VY₂O₅ [C2/c, No. 15] was studied in r2SCAN+U, where its interstitial lithium storage capacity equals 85 mAh/g.